Calculated properties

With DFT-HSE06, we obtain for Ba2AsTaO6 (Fm-3m) a formation energy of -2.54 eV per atom.